## Cd3MgS2Te2 (space group Pmm2, No. 25)
PET-MAD-S 1.6 (machine-learned potential) results
remark: without LO-TO splitting
highest zone-center phonon: 310 cm-1

## RuNiAl (space group Cmcm, No. 63)
MACE-MPA-0 (machine-learned potential) results
remark: without LO-TO splitting
highest zone-center phonon: 337 cm-1

## Ni4VSi3 (space group Cmm2, No. 35)
r²SCAN results
remark: without LO-TO splitting
highest zone-center phonon: 409 cm-1

## LaInGeN2O2 (space group P3m1, No. 156)
MACE-MPA-0 (machine-learned potential) results
remark: without LO-TO splitting
highest zone-center phonon: 917 cm-1